Calculated properties

| Crystal | Case | Theory | Remark | Transition level above valence band of amorphous Al2O3 (+1/0) [eV] |
|---|---|---|---|---|
| a-Al2O3/a-SiO2 interface with a nearby oxygen vacancy | at a depth of 0.1 Å in amorphous SiO2 from interface 2, with 1 Al and 1 Si nearest neighbors | TASK | one site in one model; a metastable level in HSE06; includes a wider rearrangement of the stack; not converged with the cell's size; the same calculation in HSE06 missed its lab check | 0.63 |